Calculated properties

formula & space group & system & method & remark & local Arrhenius slope −k_B ∂ln D/∂(1/T) at 300 °C for net-transport, non-tracer D of whole formula units along b [eV] & log10 D_b of whole formula units (D_b in cm²/s, net transport along b, not tracer) at 100 °C & log10 D_b of whole formula units (D_b in cm²/s, net transport along b, not tracer) at 300 °C & log10 D_b of whole formula units (D_b in cm²/s, net transport along b, not tracer) at 400 °C \\
\hline
ReAl6 & No. 63 & 0.2 at.% Al-rich & PBEsol + transition-state theory with r2SCAN vibrations & the same calculation in r2SCAN missed its lab check on diffusion in compounds; a lower path may exist; may not be converged with the cell's size & 4.19 & -58.0 & -38.3 & -32.8 \\